We ran r²SCAN on C9LiNb12S6 [P-31m, no. 162] and found that its magnetization M is 0.00 μ_B/atom.

When the actinium rhodium germanide AcRh2Ge [Cmcm, no. 63] is calculated with r²SCAN, the magnetization M is 0.00 μ_B/atom.

When HfSeSi [P-3m1, no. 164] is calculated with r2SCAN+rVV10, the magnetization M is 0.00 μ_B/atom.

When Ti4Ta2O13 [C2/m] is calculated with r²SCAN, the magnetization M is 0.00 μ_B/atom.

When the manganese iron silicide Mn2Fe7Si3 [P-3m1, no. 164] is calculated with r²SCAN, the magnetization M is 0.00 μ_B/atom.

We ran HSE06+D3 on InSb3Te6 [P2_1/m, no. 11] and found that its magnetization M is 0.00 μ_B/atom.

When ordered Sc0.2Ga0.8N [Cmc2_1, no. 36] is calculated with r²SCAN, the magnetization M is 0.00 μ_B/atom.

We ran r²SCAN on intermetallic BaLaAg10 [Pmmm, no. 47] and found that its magnetization M is 0.00 μ_B/atom.

When intermetallic Fe4Ni5Pt3 [Cmm2, no. 35] is calculated with r²SCAN, the magnetization M is 1.39 μ_B/atom.

When the rubidium hafnium tin oxide Rb4Hf4SnO12 [P-3m1, no. 164] is calculated with r²SCAN, the magnetization M is 0.00 μ_B/atom.

When CO2S12 [R-3m, no. 166] is calculated with r2SCAN+rVV10, the magnetization M is 0.00 μ_B/atom.

When 3C-SiC [F-43m] is calculated with HSE06, the magnetization M is 0.00 μ_B/atom.